DFT results

1. Cu<sub>2</sub>GeHgSe<sub>3</sub>Te in Cm, No. 8: HSE06 hybrid DFT heat of formation -0.3 eV/atom
2. CoSc<sub>4</sub>Zn<sub>3</sub> in Im-3m, No. 229: r2SCAN meta-GGA V/N 18 Å3/atom
3. zinc-blende beryllium polonide: r2SCAN meta-GGA total magnetic moment per atom 0.0 μB per atom
4. thallium hexafluoroarsenate in R-3, No. 148: HSE06 hybrid DFT calculated direct band gap 6.13 eV
5. In<sub>2</sub>LaPd<sub>4</sub> in I4/mmm, No. 139: r2SCAN meta-GGA density ρ 9.78 g/cc, E<sub>compound</sub> − E<sub>competing</sub> phases 0 meV atom⁻¹, energy of cohesion 4.34 eV/atom, density of states at the Fermi energy 0.44 per eV per atom
6. La2FeGaO6 in P21/c: PBEsol+DMFT at 600 K with no U on the anions, paramagnetic, at long wavelengths static electronic refractive index (DFT+DMFT) 2.22
7. CsAsTe2 in P21/c, (011) surface: r²SCAN+rVV10 surface energy γ 0.2 J/m2
8. mercury chromite in Fd-3m, No. 227: r²SCAN+U total magnetic moment per atom 0.9 μB per atom
9. Li<sub>2</sub>O<sub>9</sub>Ti<sub>4</sub> in C2/m, No. 12: HSE06 hybrid DFT total magnetic moment per atom 0.0 μB per atom
10. MoTe2 in R3m: PBEsol, with HSE06's band energies (remark: not converged) μ<sub>h</sub> along c (tetragonal, trigonal or hexagonal) 19 cm²/Vs
11. stibnite Sb2S3 in Pnma: HSE06 hybrid DFT calculated direct band gap 1.96 eV [expt.: smallest direct gap 1.72 eV (single crystal, direct, optical absorption)]
12. Pd<sub>3</sub>Re in C2/m, No. 12: r²SCAN+rVV10 V/N 15 Å3/atom
13. AlV in Cmmm, No. 65: r2SCAN meta-GGA total magnetic moment per atom 0.0 μB per atom
14. ordered In<sub>0.75</sub>Ga<sub>0.25</sub>P in P-43m, No. 215: DD-r²SCANH with spin-orbit coupling DD-r2SCANH minimum direct gap minus fundamental gap 0.00 eV
15. Cu<sub>2</sub>Ta<sub>3</sub> in I4/mmm, No. 139: r2SCAN meta-GGA V/N 16 Å3/atom
16. Rh2MoO6 in P42/mnm: r2SCAN meta-GGA total magnetic moment per atom 0.0 μB per atom
17. Co<sub>5</sub>FeGa<sub>4</sub> in P4/mmm, No. 123: r2SCAN meta-GGA density ρ 8.98 g/cc, E<sub>compound</sub> − E<sub>competing</sub> phases 14 meV atom⁻¹, energy of cohesion 4.17 eV/atom, density of states at the Fermi energy 0.26 per eV per atom
18. HoTe<sub>4</sub>Tl in P4/nbm, No. 125: HSE06 hybrid DFT (remark: 4f levels left out) calculated direct band gap 1.59 eV
19. N<sub>2</sub>ScTi in R-3m, No. 166: G0W0@r²SCAN hot-electron lifetime at 2 eV (G0W0) 2.5 fs, λ<sub>IMFP</sub> of electrons at an energy of 2 eV (G0W0) 0.6 nm, λ<sub>IMFP</sub> of electrons at an energy of 5 eV (G0W0) 0.5 nm, G0W0 quasiparticle lifetime of holes 2 eV below the Fermi level 7.1 fs, hole IMFP at 2 eV (G0W0) 4.2 nm
20. La<sub>3</sub>Pt<sub>2</sub> in R-3, No. 148: r2SCAN meta-GGA total magnetic moment per atom 0.0 μB per atom
21. GaAl3As4 in P-43m, (331) surface: r2SCAN meta-GGA (remark: may be polar) surface energy γ 1.0 J/m2
22. AlAuTe<sub>2</sub> in I-42d, No. 122: G0W0@r²SCAN (with r²SCAN's spin-orbit coupling added) calculated min. direct gap (G0W0, incl. SOC) 1.20 eV, calculated E<sub>g</sub>,dir − E<sub>g</sub> (G0W0+SOC) 0.00 eV
23. Bi<sub>2</sub>MnZr<sub>6</sub> in P-62m, No. 189: r²SCAN+rVV10 density ρ 8.40 g/cc, E<sub>compound</sub> − E<sub>competing</sub> phases -30 meV atom⁻¹, energy of cohesion 5.30 eV/atom, density of states at the Fermi energy 0.52 per eV per atom
24. B2 titanium carbide: r2SCAN meta-GGA heat of formation 0.3 eV/atom [expt.: TiC (Fm-3m): formation enthalpy -184.1 kJ/mol (298.15 K, oxygen bomb calorimetry)]
25. La<sub>2</sub>PtSi<sub>2</sub> in C2/m, No. 12: r2SCAN meta-GGA heat of formation -1.1 eV/atom
26. BiIO<sub>3</sub>Te in P2<sub>1</sub>/c, No. 14: G0W0 with spin-orbit coupling calculated E<sub>g</sub> 3.5 eV
27. CuGa<sub>4</sub>Pt in P4/mmm, No. 123: r²SCAN, with independent particles thin-film extinction coefficient (k) at λ = 248 nm 2.04, Re(ñ) of the film at 248 nm 1.21
28. Ge<sub>2</sub>InNi<sub>3</sub> in P6/mmm, No. 191, compare: mixture: GGA-PBEsol PBEsol band gap 0.00 eV
29. Na2Er2B2TeO10 in P21/c: r2SCAN meta-GGA heat of formation -2.7 eV/atom
30. Ru<sub>3</sub>Si<sub>7</sub> in Im-3m, No. 229, (211) surface plane: GGA-PBEsol surface energy γ 1.6 J/m2
31. CdGeN2 in Pna21, (110) surface: r2SCAN meta-GGA (remark: may be polar) surface energy γ 1.7 J/m2
32. Li2In5 in C2/m: r2SCAN meta-GGA ρ<sub>ph</sub>(300 K) along the best-conducting direction (r2SCAN) 12.74 μΩ cm, resistivity anisotropy ρ<sub>max</sub>/ρ<sub>min</sub> (r2SCAN) 1.92, electron-phonon resistivity at 77 K in the Ziman approximation 3.46 μΩ cm, temperature coefficient of resistivity (TCR) due to electron-phonon scattering at room temperature, calculated with r2SCAN 0.344 % per K, Drude relaxation time at room temperature (r2SCAN) 7.0 fs, plasma energy ħω_p (r2SCAN) 6.61 eV